DFT results

Cs2AgIrCl6 (Fm-3m) was studied in r2SCAN, where its formation enthalpy equals -1.35 eV atom⁻¹. Within rev-vdW-DF2, FeTe3 (P2_1/m) is found to have a formation enthalpy of 0.03 eV atom⁻¹. Within PBEsol, HfTa3Zr4 (Cmmm) is found to have a formation enthalpy of 0.16 eV atom⁻¹. Within PBEsol, Ni2CuSn (Amm2) is found to have a formation enthalpy of -0.17 eV atom⁻¹. CaSr2RhO5 (Immm) was studied in PBEsol, where its formation enthalpy equals -2.19 eV atom⁻¹. Within r2SCAN+SOC, Sn3Cu2AgS8 (R-3m) is found to have a formation enthalpy of -0.42 eV atom⁻¹. HfVAg (P4/nmm) was studied in r2SCAN+SOC, where its formation enthalpy equals 0.00 eV atom⁻¹. Within LDA, Au3InSn2 (P4mm) (remark: doubtful: it includes the strain energy of another functional's geometry) is found to have a formation enthalpy of -0.09 eV atom⁻¹.